Simulation summary

r2SCAN+rVV10 gives orthorhombic LaYO3(001) on top of SiC(110) [F-43m] a work of separation W_sep of 2.42 J/m2, a shortest nearest-neighbor distance across the interface of 1.66 Å and an interface dipole potential step ΔV of -2.28 eV.